First-principles data

We ran PBEsol on the (110) ordered Sc0.5In0.5N surface (P4/mmm) (9.1 Å thick film) and found that its surface energy is 1.1 J/m².
We ran HSE06@PBE on a neutral silicon-on-tin antisite (Si_Sn) in Sn2GeSi3N8 (Imm2) (supercell of 28 atoms) and found that its calculated largest gap near E_F is 2.726 eV and its calculated E_LUMO − E_HOMO is 2.726 eV.
When a neutral copper self-interstitial (Cu_i) in copper (Cu) (Fm-3m) (27-atom supercell, referenced to the pure elements) is calculated with EAM (force field), the formation energy E_f is 4.0 eV.
When Hg2Zn3S5 (Cm) is calculated with PBEsol, the unit cell dimension a is 6.770 Å, the b lattice parameter is 3.909 Å and the c-axis length is 16.41 Å.